Calculated properties

Q: What does PET-OMAD-S (machine-learned potential) give for InGaPSb (Pmm2) (+1% biaxial strain in the (001) plane)?
A: The strain-induced change in total energy is 1.249 meV/atom and the average in-plane stress (tensile positive) is 0.707 GPa.

Task: estimate the DFT-PBE result for LaPd2Ge2 (I4/mmm) (at 6 GPa).
Answer: volumetric strain -5.009 %

Q: What does SevenNet-l3i5 (machine-learned potential) give for Hf<sub>4</sub>CuLiS<sub>8</sub> (F-43m)?
A: The bulk elastic modulus is 77 GPa.

Q: What does LAK give for YLaAl2O6 (R3)?
A: The directionally averaged hole effective mass (harmonic mean) is 1.986 mₑ.

Task: estimate the PET-OMat-S (machine-learned potential) result for TaSi<sub>3</sub>C<sub>2</sub>Ge<sub>2</sub> (Pm) (+1.6% uniaxial strain along [100]).
Answer: cell volume per atom 15 Å^3/atom

Task: estimate the DFT (LDA) result for SnZnCu<sub>2</sub>STe<sub>3</sub> (P1) (-2.4% uniaxial strain along [001]) (remark: doubtful).
Answer: average DOS within approximately ±0.2 eV of the Fermi level 0.048 states/eV per atom

Task: estimate the DFT (LDA) result for TiHfPb<sub>2</sub>O<sub>6</sub> (P4mm) (+1.5% biaxial strain in the (001) plane).
Answer: strain-induced change in total energy 4.860 meV/atom and average in-plane stress (tensile positive) 4.247 GPa

Q: What does PET-MAD-S 1.6 (machine-learned potential) give for Cu<sub>3</sub>PSb (P-6m2) (remark: without LO-TO splitting)?
A: The maximum zone-center phonon frequency (no LO-TO splitting) is 450 cm^-1.

Q: What does DFT-PBEsol give for TaHfC<sub>2</sub> (P-4m2)?
A: The ΔE<sub>f</sub> is -0.2 eV per atom.

Q: What does HSE06@PBE give for ZrGeO<sub>4</sub> (I-4m2) (at 8 GPa)?
A: The calculated band-gap energy is 5.0 eV.

Task: estimate the rigid-ion Morse (force field) result for Ba3Ti2SnO9 (Cmmm) (remark: without LO-TO splitting).
Answer: maximum zone-center phonon frequency (no LO-TO splitting) 696 cm^-1

Q: What does r2SCAN+rVV10 give for NaCl-type LaS?
A: The average DOS within approximately ±0.4 eV of the Fermi level is 0.506 states/eV per atom.

Q: What does DFT-PBEsol give for AlCuRu (Fmmm) (+0.8% uniaxial strain along [001])?
A: The cell volume per atom is 13 Å^3/atom.

Q: What does DFT-PBEsol give for Fe<sub>2</sub>GeS<sub>2</sub>Se (Pc) (-2.4% uniaxial strain along [001])?
A: The lattice constant a is 5.690 Å, the lattice parameter b is 5.644 Å, the lattice constant c is 5.574 Å, the D<sub>calc</sub> is 6.531 g/cm3, the average nearest-neighbor distance is 2.204 Å and the minimum first-shell distance around S is 2.115 Å.

Task: estimate the DFT-r2SCAN result for SnMnCl<sub>6</sub> (R3) (+3% biaxial strain in the (0001) plane, other dimensions held).
Answer: magnetization M 0.6 μ_B/atom

Q: What does vdW-DF-C09 give for Ru6AgNi (P-6m2)?
A: The calculated band-gap energy is 0.0 eV.